{"compound": "Sc3Y2(110) surface", "space_group": "I4/mmm", "system": "4.8 Å slab", "method": "AM05", "density of states within about 0.2 eV of the Fermi energy [states/eV per atom]": 2.767}
{"compound": "Ag2Ca", "space_group": "Imma", "system": "neutral vacancy on the silver sublattice, 24-atom supercell, Ag-rich conditions", "method": "SevenNet-l3i5 (machine-learned potential)", "defect formation energy [eV]": 0.59}
{"compound": "LaIr2Zn2B", "space_group": "P4/mmm", "method": "HSEsol", "density of states within about 0.4 eV of the Fermi energy [states/eV per atom]": 0.228}
{"compound": "ordered Zr0.8Ti0.2C", "space_group": "C2/m", "system": "substitutional hafnium on the zirconium site (site 1 of 2), 1 out of 12", "method": "r2SCAN+SOC", "density of states within about 0.4 eV of the Fermi energy [states/eV per atom]": 0.142}
{"compound": "Pt3TeS2Se3", "space_group": "Cm", "system": "neutral S-on-Se antisite (site 3 of 3), 27-atom cell", "method": "BEEF-vdW", "density of states within about 0.4 eV of the Fermi energy [states/eV per atom]": 0.222}
{"compound": "CdZn2Be3Se3Te3", "space_group": "P31m", "method": "evGW@r2SCAN", "computed VBM–CBM gap [eV]": 2.94}
{"compound": "BiKSSe(11-20) surface", "space_group": "R3m", "system": "10.4 Å slab", "method": "hybrid DFT (HSE06)", "mean nearest-neighbour (NN) spacing [Å]": 2.761, "slab thickness d between the centres of the outermost atoms [Å]": 8.887, "minimum nearest-neighbour distance [Å]": 2.519}
{"compound": "ordered Ge0.5625Si0.4375", "space_group": "Cm", "system": "neutral vacancy on the germanium sublattice (site 4 of 9), 48-atom supercell, Si-rich conditions", "method": "vdW-DF3-opt2", "remark": "doubtful: it includes the strain energy of another functional's geometry", "defect formation energy [eV]": 2.93}